formula & symmetry & system & method & remark & E_f [eV] \\
\hline
Ti8N4O & P-4m2, no. 115 & neutral missing N atom (site 3 of 3), 26-atom supercell, referenced to the pure elements & PET-OMat-S (machine-learned potential) & - & 3.97 \\
In3GaAl4Sb8 & Pm, no. 6 & neutral missing Sb atom (site 1 of 8), 32-atom supercell, referenced to the pure elements & r²SCAN+D4 & - & 2.47 \\
InGa4AlSb6 & Pm, no. 6 & neutral Ga-on-Sb antisite (site 5 of 6), 24-atom supercell, referenced to the pure elements & SevenNet-0 (machine-learned potential) & - & 0.68 \\
Rb2GeCl4Br2 & I4/mmm, no. 139 & neutral missing Cl atom, 36-atom supercell, referenced to the pure elements & HSE & doubtful: it includes the strain energy of another functional's geometry & 1.68 \\
LaPbSbO6 & P312, no. 149 & neutral missing O atom, 27-atom supercell, referenced to the pure elements & GGA-PBEsol & - & 2.50 \\
InAlAsSb & P3m1, no. 156 & neutral Al-on-Sb antisite, 36-atom supercell, referenced to the pure elements & revTPSS & doubtful: it includes the strain energy of another functional's geometry & 2.34 \\
Lu5Ge3C & P63/mcm, no. 193 & neutral Ge-on-C antisite, 36-atom supercell, referenced to the pure elements & PET-OMat-S (machine-learned potential) & - & 0.29 \\
famatinite-type In3GaAs4 & I-42m & neutral Ga vacancy, 32-atom cell, from the pure elements & PET-OMAD-S (machine-learned potential) & - & 3.02 \\
La5Co2Ge & Fmmm, no. 69 & neutral Ge-on-Co antisite, 32-atom supercell, referenced to the pure elements & LDA & doubtful: it includes the strain energy of another functional's geometry & -2.00 \\
ScInN2 & Pmmm, no. 47 & neutral missing N atom (next to 6 Sc), 24-atom supercell, referenced to the pure elements & TM & doubtful: it includes the strain energy of another functional's geometry & 4.39 \\
Na2TlSbI6 & R3 & neutral Na vacancy (site 1 of 2), 30-atom cell, from the pure elements & PET-OMat-S (machine-learned potential) & - & 2.80 \\
Cd3Hg2S4Te & Imm2, no. 44 & neutral missing Hg atom (next to 4 S), 30-atom supercell, referenced to the pure elements & LDA & doubtful: it includes the strain energy of another functional's geometry & 3.09 \\